{"formula": "polar orthorhombic ZrO2 (space group Pca2_1) with 12.5% of the cations replaced by V and 6.25% of the anions replaced by N", "case": "cell and ions relaxed to zero stress, single Zr28V4O60N4 SQS cell", "xc": "r2SCAN+rVV10", "remark": "the polar phase is strongly distorted; a more distorted form of the stress-free polar phase is lower", "effective number of nearest neighbors of V": 3.9, "mean interatomic distance from V to its bonded neighbors [Å]": 1.804, "effective number of nearest neighbors of Zr": 6.3, "mean interatomic distance from Zr to its bonded neighbors [Å]": 2.131, "effective number of nearest neighbors of O": 3.1, "mean interatomic distance from O to its bonded neighbors [Å]": 2.101}